At the r2SCAN level, AgZn$_{3}$InSe$_{5}$ (space group P1) shows a conduction-band effective mass of 0.11 m0.
At the mBEEF level, Rb$_{2}$TlAsO$_{4}$ (space group Imm2) shows a conduction-band effective mass of 0.77 m0.
According to LDA, ordered NaCl$_{0.5}$I$_{0.5}$ (space group I$\bar{4}$2d) has a conduction-band effective mass of 0.38 m0.
At the PBEsol level, BeMg$_{3}$Se$_{4}$ (space group R3m) shows a conduction-band effective mass of 0.19 m0.
At the r2SCAN+rVV10 level, PbGe$_{2}$Br$_{6}$ (space group C2/m) shows a conduction-band effective mass of 0.42 m0.
According to mBJ, InAlO$_{3}$ (space group R32) has a conduction-band effective mass of 0.36 m0.
At the LDA level, Al$_{4}$PAsSb$_{2}$ (space group Pmm2) (remark: doubtful) shows a conduction-band effective mass of 0.32 m0.
At the PBEsol level, RbGaAsH (space group P3m1) shows a conduction-band effective mass of 0.08 m0.
According to HSE06, YGaF$_{6}$ (space group Fm$\bar{3}$m) has a conduction-band effective mass of 0.59 m0.
According to PBEsol, Na$_{8}$SF$_{6}$ (space group R$\bar{3}$) has a conduction-band effective mass of 0.48 m0.
At the r2SCAN level, Y$_{2}$SSe$_{2}$ (space group R$\bar{3}$m) shows a conduction-band effective mass of 0.63 m0.
According to SOGGA, SrZnCdF$_{6}$ (space group P312) has a conduction-band effective mass of 0.54 m0.
According to LDA, PNO$_{2}$F$_{6}$ (space group C2/m) (remark: doubtful) has a conduction-band effective mass of 8.59 m0.
At the PBEsol level, AuVO$_{3}$ (space group R$\bar{3}$) shows a conduction-band effective mass of 1.96 m0.
At the PBEsol level, Sr$_{2}$ZnO$_{2}$Br$_{2}$ (space group C2/m) shows a conduction-band effective mass of 0.35 m0.
According to PBEsol, LaAlSe2 (space group P21/m) has a conduction-band effective mass of 0.33 m0.
According to MS1, CuZnHgBSe$_{4}$ (space group I$\bar{4}$) has a conduction-band effective mass of 0.08 m0.
At the HSE06 level, Cu$_{2}$NiZrO$_{4}$ (space group P2/m) shows a conduction-band effective mass of 0.67 m0.
According to r2SCAN, ordered In$_{0.2}$Al$_{0.8}$Sb (space group Cm) (remark: doubtful) has a conduction-band effective mass of 0.24 m0.
At the N12 level, Pb2Ge2SeSTe2 (space group Pm) shows a conduction-band effective mass of 0.31 m0.
According to PBEsol, Cd2BeZnS2Se2 (space group Pm) has a conduction-band effective mass of 0.15 m0.
According to vdW-DF3-opt1, KAl$_{2}$NbO$_{6}$ (space group C2/m) (remark: doubtful) has a conduction-band effective mass of 1.84 m0.
According to r2SCAN, RbCdIrI$_{4}$Cl$_{2}$ (space group C2) has a conduction-band effective mass of 1.65 m0.
At the HSE06+D3(BJ) level, Pt$_{3}$SO$_{5}$ (space group R3) shows a conduction-band effective mass of 0.94 m0.